Calculated properties

Na3ZnF6 (R3) by r2SCAN+SOC (remark: doubtful: the average over energy may be far from the value at the Fermi level itself, and can even change the other way) → near-Fermi-level density of states (DOS, window half-width ≈ 0.2 eV) 1.011 states/eV per atom
W3Se4Te2 (P-3m1), on the lattice of Zr3Se4Te2 by HSE06 hybrid DFT → near-Fermi-level density of states (DOS, window half-width ≈ 0.2 eV) 0.416 states/eV per atom
tetragonal La<sub>2</sub>ScAg intermetallic (P4mm, No. 99) by HSE06 hybrid DFT → near-Fermi-level density of states (DOS, window half-width ≈ 0.2 eV) 1.084 states/eV per atom, mean magnitude of the group velocity on the Fermi surface 3.105 10⁵ m/s, isotropic shear modulus μ (Hill approximation) 17.57 GPa, modulus of elasticity (Hill average) 45.47 GPa, C<sub>11</sub> 62.61 GPa, C<sub>12</sub> 23.32 GPa
rhombohedral Sc<sub>4</sub>Au<sub>3</sub>In intermetallic (R-3m, No. 166), 3 GPa by r2SCAN+SOC → near-Fermi-level density of states (DOS, window half-width ≈ 0.2 eV) 0.646 states/eV per atom
NbIr3 (Pm-3m), +2.25% biaxial strain in the (001) plane, other dimensions held by r2SCAN meta-GGA → near-Fermi-level density of states (DOS, window half-width ≈ 0.2 eV) 0.372 states/eV per atom, mean magnitude of the group velocity on the Fermi surface 6.194 10⁵ m/s, E<sub>strained</sub> − E<sub>unstrained</sub> 34.57 meV per atom, mean in-plane stress σ<sub>∥</sub> (positive = tensile) 15.65 GPa
RuPd3 (Pm-3m) by PBEsol+SOC → near-Fermi-level density of states (DOS, window half-width ≈ 0.2 eV) 1.543 states/eV per atom, mean magnitude of the group velocity on the Fermi surface 3.130 10⁵ m/s
monoclinic MnRh<sub>2</sub> intermetallic (C2/m, No. 12), keeping the MnPd<sub>2</sub> lattice by HSE06 hybrid DFT → near-Fermi-level density of states (DOS, window half-width ≈ 0.2 eV) 0.609 states/eV per atom, spin polarization near the Fermi level -0.11 %, maximum atom-resolved spin moment 4.385 μ_B
tetragonal La<sub>3</sub>Cu intermetallic (P4/mmm, No. 123) by r2SCAN+D4 → near-Fermi-level density of states (DOS, window half-width ≈ 0.2 eV) 1.331 states/eV per atom, mean magnitude of the group velocity on the Fermi surface 3.336 10⁵ m/s
tetragonal CaAgSn<sub>3</sub> intermetallic (I4mm, No. 107) by HSE06 hybrid DFT → near-Fermi-level density of states (DOS, window half-width ≈ 0.2 eV) 0.317 states/eV per atom, C<sub>11</sub> 51.18 GPa, C<sub>12</sub> 59.58 GPa, C<sub>13</sub> 39.81 GPa, C<sub>33</sub> 74.64 GPa, C<sub>44</sub> 3.21 GPa
orthorhombic Mo<sub>5</sub>Al intermetallic (Cmmm, No. 65), keeping the Ta<sub>5</sub>Al lattice by r2SCAN-L → near-Fermi-level density of states (DOS, window half-width ≈ 0.2 eV) 1.015 states/eV per atom
tetragonal ZrPdIn<sub>2</sub> intermetallic (P4/mmm, No. 123) by DFT (PBEsol) → near-Fermi-level density of states (DOS, window half-width ≈ 0.2 eV) 0.415 states/eV per atom, mean magnitude of the group velocity on the Fermi surface 5.984 10⁵ m/s, isotropic shear modulus μ (Hill approximation) 47.20 GPa, modulus of elasticity (Hill average) 125.0 GPa, C<sub>11</sub> 162.3 GPa, C<sub>12</sub> 89.77 GPa
rhombohedral Ta<sub>2</sub>W<sub>4</sub>Ti intermetallic (R-3m, No. 166) by r2SCAN meta-GGA → near-Fermi-level density of states (DOS, window half-width ≈ 0.2 eV) 0.922 states/eV per atom
Re3Si4 (I4/mmm), at 16 GPa by AM05 → near-Fermi-level density of states (DOS, window half-width ≈ 0.2 eV) 0.367 states/eV per atom
rhombohedral ordered Ga<sub>0.5</sub>Al<sub>0.5</sub>Bi (R3m, No. 160) by mBEEF → near-Fermi-level density of states (DOS, window half-width ≈ 0.2 eV) 0.036 states/eV per atom
monoclinic Mg<sub>2</sub>GaAl<sub>2</sub> intermetallic (P2/m, No. 10) by r2SCAN meta-GGA → near-Fermi-level density of states (DOS, window half-width ≈ 0.2 eV) 0.363 states/eV per atom, intraband plasma frequency ω<sub>p</sub> (isotropic average) 8.999 eV, direction-averaged resistivity scaling figure of merit (ρ<sub>0λ</sub>) 7.977 10⁻¹⁶ Ω m²
RuSi (P4/nmm), on the lattice of PtSi by DFT-LDA → near-Fermi-level density of states (DOS, window half-width ≈ 0.2 eV) 1.025 states/eV per atom, mean magnitude of the group velocity on the Fermi surface 2.265 10⁵ m/s, maximum atom-resolved spin moment 0.000 μ_B
Ni2Co3 (I4/mmm) by r2SCAN meta-GGA → near-Fermi-level density of states (DOS, window half-width ≈ 0.2 eV) 0.793 states/eV per atom, spin polarization near the Fermi level -66.39 %, C<sub>11</sub> 223.3 GPa, C<sub>12</sub> 237.1 GPa, C<sub>13</sub> 160.5 GPa, C<sub>33</sub> 333.6 GPa
orthorhombic Ti<sub>2</sub>HfCN<sub>2</sub> (Imm2, No. 44) by r2SCAN meta-GGA → near-Fermi-level density of states (DOS, window half-width ≈ 0.2 eV) 0.359 states/eV per atom, intraband plasma frequency ω<sub>p</sub> (isotropic average) 6.111 eV, direction-averaged resistivity scaling figure of merit (ρ<sub>0λ</sub>) 8.907 10⁻¹⁶ Ω m²
Pt2AgZn (P4/mmm), at 6 GPa by DFT (PBEsol) → near-Fermi-level density of states (DOS, window half-width ≈ 0.2 eV) 0.320 states/eV per atom
orthorhombic Ba<sub>2</sub>Au<sub>4</sub>ZnGaIn<sub>2</sub> (C222, No. 21), +1% equibiaxial strain in (001) by DFT (PBEsol) → near-Fermi-level density of states (DOS, window half-width ≈ 0.2 eV) 0.544 states/eV per atom, E<sub>strained</sub> − E<sub>unstrained</sub> 0.519 meV per atom, mean in-plane stress σ<sub>∥</sub> (positive = tensile) 0.358 GPa
orthorhombic scandium gallium oxide (Sc<sub>3</sub>GaO) (Pmmm, No. 47) by r2SCAN meta-GGA → near-Fermi-level density of states (DOS, window half-width ≈ 0.2 eV) 0.500 states/eV per atom, intraband plasma frequency ω<sub>p</sub> (isotropic average) 3.337 eV, direction-averaged resistivity scaling figure of merit (ρ<sub>0λ</sub>) 17.96 10⁻¹⁶ Ω m²
trigonal Y<sub>3</sub>Sb<sub>2</sub>Te (P-3m1, No. 164) by TM → near-Fermi-level density of states (DOS, window half-width ≈ 0.2 eV) 0.294 states/eV per atom
tetragonal PtCdAgZn intermetallic (P4mm, No. 99) by WC → near-Fermi-level density of states (DOS, window half-width ≈ 0.2 eV) 0.317 states/eV per atom
hexagonal Sc<sub>3</sub>CoAl<sub>3</sub>Sn<sub>2</sub> intermetallic (P-62m, No. 189), keeping the Sc<sub>3</sub>CoAl<sub>3</sub>Ge<sub>2</sub> lattice by HSE06 hybrid DFT → near-Fermi-level density of states (DOS, window half-width ≈ 0.2 eV) 0.206 states/eV per atom